crystal	system	method	remark	quadrupole coupling C_Q of ¹⁷O [MHz]
a-InGaZnO4 at a low density of 4.75 g/cm³	O atom (bonded to 1 In, 1 Ga and 1 Zn; 3.67 Å from the defect) at interstitial H (charge -1; as a hydroxyl; nearest metals Ga at 2.4 Å, Zn at 2.6 Å, In at 2.8 Å, Zn at 3.3 Å and Zn at 3.4 Å)	HSE06 on r2SCAN geometries	such values missed their lab check; a learned potential made the glass; metals trap two of the electrons, and in HSE06 such forms are almost never as stable as charge +1; includes a lasting rearrangement of the glass	4.91
amorphous Ga2O3	O atom (bonded to 3 Ga; to 4 Ga without the defect; 1.92 Å from the defect) at an O vacancy (charge 0; the missing O was bonded to 3 Ga; nearest metals Ga at 1.2 Å, Ga at 1.9 Å, Ga at 2.5 Å, Ga at 3.3 Å and Ga at 3.4 Å)	LAK on r2SCAN geometries	such values missed their lab check; a learned potential made the glass; includes a lasting rearrangement of the glass	5.08